DFT results

formula & symmetry & method & atomic volume [A^3/atom] \\
\hline
tetragonal InGe2TaO6 & #123 & DFT (PBEsol) & 13.1 \\